Computed values

Crystal	Symmetry	Functional	Calculated band-gap energy [eV]
rhombohedral ZnAs2Te	R3m	r2SCAN+D3(BJ)	0.50